First-principles data

| Crystal | System | Theory | Lowest Wiberg bond order from Ga to the ligand's phosphoryl O | Highest Wiberg bond order from Ga to the ligand's phosphoryl O | Wiberg bond order from Ga to hydroxide | Wiberg bond order from Ga to water |
|---|---|---|---|---|---|---|
| [Ga(C₂H₅O₇P₂)(OH)(H₂O)₂]⁻ anion in water | trigonal bipyramidal, singlet, ligand bound by 2 phosphoryl O, protonated at alcohol O and phosphoryl O; ligand, in any protonation state: 1-hydroxyethane-1,1-diphosphonate | ωB97M-V/SMD//B3LYP-D4 with no outer waters | 0.51 | 0.55 | 0.75 | 0.33 |